[Pd(C₂H₈N₂)(OH)(H₂O)]⁺(aq), square planar, singlet, ligand bound by 2 amine N; ligand, in any protonation state: ethylenediamine by ωB97M-V/SMD//B3LYP-D4 with no outer waters -> lowest palladium–amine N Wiberg bond order 0.36, highest Pd–amine N Wiberg bond index to the ligand 0.45, Pd–hydroxido Wiberg BO 0.44, Pd–OH2 Wiberg bond index 0.23